Calculated properties

When P on O's site in beta-Ga2O3 [C2/m] (charge -1, at a 3-fold site of O, Cs symmetry) is calculated with HSE06 at r2SCAN's lattice, the ⟨d(P–Ga)⟩ over 3 Ga neighbors of the defect P is 2.240 Å.